First-principles data

compound, space group, case, functional, remark, work function [eV]
HfZrCTe (11-20) surface, P-3m1, 8.7 Å film, DFT-PBEsol, -, 3.95
Sc5SnTe5 (100) surface, C2/m, 18.4 Å film, DFT-PBEsol, -, 3.93
Co3Si, -, "(100) film, about 8 Å thick, with Fe for the outermost Co", DFT-PBEsol, "doubtful: the cells may differ in a second way, such as a distortion that only some of them made, so their differences needn't come from the stated change", 4.88
Pd4AgSn (100) surface, C2/m, 4.2 Å film, r2SCAN+D3(BJ), -, 4.54
WPd3 (100) surface, Pmmn, 9.0 Å film, MS-PBEl, -, 4.99
InAl2C (10-10) surface, P63/mmc, 5.4 Å film, DFT (r2SCAN), -, 4.05
KAgF5, -, "(100) surface slab, about 13 Å thick (on the ordered crystal's own axes)", HISS, -, 9.81
plutonium (010) surface, Fddd, 12.4 Å film, r2SCAN+SOC, -, 3.16
Ca6O5F (010) surface, C2/m, 10.1 Å film, AM05, -, 1.54
AuAgIn4 (101) surface, P4/mmm, 7.6 Å film, DFT-PBEsol, -, 3.99
Hf2GaN, R-3m, "(11-20) surface, 7.9 Å film", hybrid DFT (HSE06), -, 3.45
MgZrZn2, -, "(110) surface slab, about 9 Å thick", hybrid DFT (HSE06), -, 3.84
tantalum(IV) selenide, -, "Se_Ta⁰ defect in a sheet, 36-atom cell", DFT (r2SCAN), -, 5.50
Sc2BiTe (11-20) surface, R-3m, 4.2 Å film, DFT (r2SCAN), -, 3.59
V2CGe, R3m, "(11-20) surface, 5.9 Å film", DFT (r2SCAN), -, 4.01
NbMnRuIr (110) surface, F-43m, 6.5 Å film, TM, -, 4.67